Formula  System  Functional  Remark  Result
a free-standing (111) film of 6 cation layers cut from polar orthorhombic (Pca21) ZrO2  polar axis c, 1×2 cell, with 2 × (OH⁻ added on the positive face and H⁺ added on the negative face) per 92 Å² cell  one-shot HSE06 on r²SCAN+rVV10 orbitals and geometries  not checked against measurements; sensitive to the arrangement of H; the k-mesh can miss a band edge  ionization energy at the positive polar face 7.24 eV; ionization potential (IP) of the negative polar face 6.98 eV; electron affinity E_vac − E_C on the side with positive bound polarization charge 1.84 eV; P− surface electron affinity 1.58 eV; theoretical bandgap energy (counting any surface states) 5.4 eV
substrate-free Hf₀.₅Zr₀.₅O₂ film 5 cation layers thick, cut parallel to the (101) plane of the tetragonal P42/nmc crystal  orientation given in the axes of a 3.6 × 3.6 × 5.2 Å cell, Hf planes alternating with Zr planes, 1 HF per surface, in-plane cell area 45 Å²  one-shot HSE06 on r²SCAN+rVV10 orbitals and geometries  not checked against measurements; sensitive to the arrangement of H; the k-mesh can miss a band edge  ionisation energy I measured to the upper of the slab's two vacuum levels 8.43 eV; lower of the two faces' vacuum levels minus the valence band edge energy 8.35 eV; E_EA on the high-vacuum-level side of the film 2.46 eV; electron affinity of the surface with the lower vacuum level 2.38 eV; theoretical bandgap energy (counting any surface states) 6.0 eV
a free-standing (100) film of 6 cation layers cut from non-polar orthorhombic (Pbcn) HfO2  indexed on a 4.9 × 5.7 × 5.2 Å cell, at -3% biaxial strain, bare  r²SCAN+rVV10  not checked against measurements; the film left that phase as it relaxed, and what it became depends on the search; the k-mesh can miss a band edge  ionisation energy I (mean of top and bottom faces) 7.66 eV; χ (mean of both faces) 3.48 eV; theoretical bandgap energy (counting any surface states) 4.2 eV